Simulation summary

| formula | space group | theory | result |
|---|---|---|---|
| Sr₄InGe₃ | Pmm2, orthorhombic | DFT (r2SCAN) | plasma energy in r2SCAN 2.26 eV; resistivity at 300 K of a square wire 8 nm wide in r2SCAN 42.9 μΩ cm; phonon-limited resistivity at 77 K by Ziman's formula in r2SCAN 8.80 μΩ cm; rise of the phonon-limited resistivity with temperature at 300 K in r2SCAN 0.35 % per K; Drude lifetime of the electrons at 300 K in r2SCAN 20.9 fs; ratio of the highest to the lowest resistivity by direction 20.21 |
| Cs₂WO₄ | P3̄m1, trigonal | DFT (r2SCAN) | density 5.08 g/cm³; energy above competing phases 15 meV/atom; cohesive energy 5.32 eV/atom |
| PrPt₂B₂C | I4/mmm, tetragonal | r²SCAN+rVV10 | density 11.81 g/cm³; energy above competing phases 2 meV/atom; states at Fermi level 0.34 per eV per atom |
| TaMoS4 | Pmm2 | r²SCAN with spin-orbit coupling | mean spin splitting at the Fermi level in r2SCAN 122 meV |